reaction Ti(NH)F2* + H* → Ti(NH)F* + HF* on the N/Ti-terminated TiN(100) surface
functional: harmonic transition-state theory on rev-vdW-DF2
remark: this method missed its lab check on barriers; freeing the products takes more than this barrier; a reactant or product has no intact minimum
common logarithm of the rate constant of the forward reaction in s⁻¹ per site, at 200 °C and unit coverages: -8.1
common logarithm of the rate constant of the forward reaction in s⁻¹ per site, at 300 °C and unit coverages: -4.4
common logarithm of the rate constant of the forward reaction in s⁻¹ per site, at 400 °C and unit coverages: -1.9

Mg-substituted anatase TiO2 with 1 Mg on the Ti sublattice and 1 vacancy on the O sublattice per 16 f.u., lowest-energy configuration found, zero stress, space group Pm
functional: DFT (PBEsol)
remark: not checked against measurements
lowest optical phonon frequency ω(Γ) for the 47-atom cell with no LO-TO correction: 56 1/cm
max. optical phonon freq. at Γ (47-atom cell, no NAC): 921 1/cm

interstitial oxygen in amorphous InGaZnO4 quenched at 3 K/ps, site forming a peroxide in charge state 0, one O bonded to Ga (2.02 Å) and In (2.22 Å), the other to two In (2.16 and 2.24 Å), Fermi level at the CBM, relative to ½O2
functional: HSE06 hybrid DFT
remark: a learned potential made the glass; not checked against measurements, and a related check on crystals missed; a single hole may be bound too weakly; one site in one model
formation energy in charge state -1: 0.52 eV

reaction Sc(CH3NC(CH3)NCH2)(Me-amd)2* → Sc(Me-amd)2* + CH3NC(CH3)NCH2* on Al/Sc-terminated Al3Sc(111), Me-amd: N,N'-dimethylacetamidinate
functional: optB88-vdW//rev-vdW-DF2
remark: this method puts whole depositions too far uphill
ΔE of reaction with adsorbates at infinite separation: -0.24 eV

InMe3 adsorbed on fluorinated monoclinic HfO2(-111), with 18.3 F per nm², coverage 0.76 per nm², reacted: split into InC2H6 (on F) and CH3 (on Hf), 1 In-C bond opened
functional: ωB97M-V//r2SCAN+rVV10
remark: not checked against measurements; the surface is metastable, as it has a lower form; other products may be lower
reactive chemisorption energy, gas-phase reference (negative = exothermic): -1.34 eV

Mg-doped GaAs (F-43m, 8.1×10²⁰ cm⁻³, 3.7% of Ga sites substituted), periodically repeated neutral dopants, lattice constants fixed at the undoped r2SCAN values, no SOC
functional: TASK on r2SCAN geometries
remark: not checked against measurements
ΔE_V on doping (host-core aligned): 0.071 eV
fraction of spectral weight preserved at the valence band edge: 97 %
VBM weight on Mg: 0.5 %
dopant-induced CB edge shift (host-core reference): 0.068 eV
spectral weight retained by the conduction band edge: 92 %
projection of the CBM state onto Mg: 0.0 %

LuI3 → LuI2 + I (gas phase)
functional: PBE0-D3(BJ)//ωB97X-D3(BJ)
remark: not checked against measurements
energy required to break the bond at T = 0 K: 3.76 eV

gas-phase dissociation SiMe2(iPr)⁻ → SiMe2 + iPr⁻
functional: ωB97M-V//ωB97X-D3(BJ)
remark: not checked against measurements
fragmentation energy at 0 K: 3.57 eV

zinc-blende SiGe [F-43m], P on Ge's site next to a vacancy of Si, an ordered alloy, charge -2, spin 1/2, about Cs symmetry, nucleus: Si with 4 Ge at 2.40 Å, 6.24 Å from the atom with the most spin, mean of 2 alike
functional: HSE06 hybrid DFT
remark: the isotropic part lacks core polarization
A_iso(²⁹Si): -6.89 MHz
²⁹Si anisotropic HFCC A_aniso (A∥ = A_iso + 2A_aniso): -1.00 MHz

atomic zinc adsorbed on iridium (111) with zinc preadsorbed at 15.5 atoms/nm², slab area 1.03 × 10⁻¹⁴ cm² per cell
functional: rev-vdW-DF2
nearest-neighbor distance from adsorbate Zn to surface Zn: 2.59 Å

rhombohedral HgTaS2 [R-3m, no. 166], geometry optimized at the r²SCAN level
functional: HSE06 hybrid DFT
remark: without dispersion, so weakly bound layers or chains may lie too far apart; the lattice has imaginary phonons at 295 K in one or more functionals
specific Sharvin conductance, (0001) plane: 0.129 ×10¹⁵ S/m²
specific Sharvin conductance, (10-10) plane: 0.459 ×10¹⁵ S/m²
specific Sharvin conductance, (11-20) plane: 0.453 ×10¹⁵ S/m²
specific Sharvin conductance, (10-11) plane: 0.456 ×10¹⁵ S/m²

β-Si3N4(0001) slab carrying 6.0 OH and 6.0 NH surface groups per nm², reaction Mo(cht)(CO)3 → Mo(cht)(CO)2* + CO (Mo(cht)(CO)3 = tricarbonyl(cycloheptatriene)molybdenum), 1.50 nm² slab cell, gas phase at 10 Pa
functional: transition-state theory on optB88-vdW//r2SCAN+rVV10
remark: not checked against measurements; the slab has a lower form
Arrhenius activation energy for desorption of the gaseous product at 250 °C: 0.13 eV
log10 of the rate coefficient for desorption of the gaseous product in s⁻¹ at 250 °C: 12.3

Ge-substituted GaN (P63mc, Ga-site dopant fraction 2.78%, dopant concentration 1.2×10²¹ cm⁻³), periodically repeated neutral dopants, lattice constants fixed at the undoped r2SCAN values, no SOC
functional: r2SCAN meta-GGA
remark: not checked against measurements
Fermi level relative to the conduction band minimum of the undoped host at the same electron concentration with a jellium background: 1.343 eV

pseudomorphic Rh on W(110)
functional: r2SCAN+rVV10
lower principal misfit strain (positive if stretched) (against its own fcc (111)): -3.6 %
higher principal misfit strain (positive if stretched) (against its own fcc (111)): 18.0 %
epitaxial strain relative to bcc (110) at the same volume per atom (positive = tensile): 5.2 %

4-layer stack of BN in Ab Ca Ab Ba stacking, atomic planes listed from the bottom, A/B/C for anions and a/b/c for cations
functional: r2SCAN+rVV10
van der Waals gap between the facing atomic planes of layers 1 and 2 from the bottom: 3.275 Å
van der Waals gap between the facing atomic planes of layers 2 and 3 from the bottom: 3.265 Å
van der Waals gap between the facing atomic planes of layers 3 and 4 from the bottom: 3.289 Å

cleavage of the Si–C bond in Si(CH2SiH3)F2-CH2SiH3 (model cluster for SiC or SiCO) by aqueous OH⁻, 3 additional explicit H₂O, etchant at 1 mol L⁻¹, associative reaction path
functional: PBE0-D3(BJ)/SMD//B3LYP-D4
remark: this method missed its lab check
activation free energy at 25 °C (largest rise from the reactants or any earlier minimum): 114.4 kJ mol⁻¹
log10 of the per-bond transition state theory rate in s⁻¹ at 25 °C in 1 M etchant: -7.3